First-principles data

When GaN/InxAl1−xN (x = 0.1875), (10−10) orientation, at the in-plane lattice constant of GaN is calculated with HSE06 + spin-orbit coupling (remark: this method failed a lab check: barrier for holes), the valence-band edge of the first layer above that of the second layer is 0.378 eV. When InxGa1−xN (x = 0.0625)/InxAl1−xN (x = 0.1875), (0001) orientation, at the in-plane lattice constant of ZnO is calculated with HSE06 + spin-orbit coupling (remark: this method failed a lab check: barrier for holes), the valence-band edge of the first layer above that of the second layer is 0.359 eV. We ran HSE06 + spin-orbit coupling on Al0.1875Ga0.8125N/In0.3125Al0.6875N on GaN(10−10) (remark: this method failed a lab check: barrier for holes) and found that its valence-band edge of the first layer above that of the second layer is 0.101 eV. When InxGa1−xN (x = 0.1875)/AlxGa1−xN (x = 0.0625), (0001) orientation, at the in-plane lattice constant of ZnO is calculated with HSE06 + spin-orbit coupling (remark: this method failed a lab check: barrier for holes), the valence-band edge of the first layer above that of the second layer is 0.139 eV. When GaN/InxAl1−xN (x = 0.375), (0001) orientation, at the in-plane lattice constant of GaN is calculated with HSE06 + spin-orbit coupling (remark: this method failed a lab check: barrier for holes), the valence-band edge of the first layer above that of the second layer is 0.105 eV. When In0.375Al0.625N/In0.25Al0.75N on In0.375Al0.625N(0001) is calculated with HSE06 + spin-orbit coupling (remark: this method failed a lab check: barrier for holes), the valence-band edge of the first layer above that of the second layer is 0.102 eV. When InxAl1−xN (x = 0.3125)/InxAl1−xN (x = 0.125), (0001) orientation, at the in-plane lattice constant of GaN is calculated with HSE06 + spin-orbit coupling (remark: this method failed a lab check: barrier for holes), the valence-band edge of the first layer above that of the second layer is 0.258 eV. When In0.125Al0.3125Ga0.5625N/InxAl1−xN (x = 0.1875), (10−10) orientation, at the in-plane lattice constant of GaN is calculated with HSE06 + spin-orbit coupling (remark: this method failed a lab check: barrier for holes), the valence-band edge of the first layer above that of the second layer is 0.363 eV. We ran HSE06 + spin-orbit coupling on InxAl1−xN (x = 0.375)/AlxGa1−xN (x = 0.875), (0001) orientation, at the in-plane lattice constant of GaN (remark: this method failed a lab check: barrier for holes) and found that its valence-band edge of the first layer above that of the second layer is 0.355 eV. We ran HSE06 + spin-orbit coupling on InxGa1−xSb (x = 0.6875)/InSb, (110) orientation, at the in-plane lattice constant of In0.6875Al0.3125Sb and found that its valence-band edge of the first layer above that of the second layer is -0.070 eV and its calculated band gap of the second layer is 0.153 eV. When InxGa1−xN (x = 0.1875)/GaN, (0001) orientation, at the in-plane lattice constant of ZnO is calculated with HSE06 + spin-orbit coupling (remark: this method failed a lab check: barrier for holes), the valence-band edge of the first layer above that of the second layer is 0.095 eV. We ran HSE06 + spin-orbit coupling on InxGa1−xSb (x = 0.4375)/InAs, (110) orientation, at the in-plane lattice constant of InAs and found that its valence-band edge of the first layer above that of the second layer is 0.803 eV and its calculated band gap of the first layer is 0.364 eV. We ran HSE06 + spin-orbit coupling on InxAl1−xN (x = 0.125)/InxAl1−xN (x = 0.25), (0001) orientation, at the in-plane lattice constant of GaN (remark: this method failed a lab check: barrier for holes) and found that its valence-band edge of the first layer above that of the second layer is -0.138 eV. When InxGa1−xN (x = 0.125)/GaN, (0001) orientation, at the in-plane lattice constant of GaN is calculated with HSE06 + spin-orbit coupling (remark: this method failed a lab check: barrier for holes), the valence-band edge of the first layer above that of the second layer is 0.153 eV.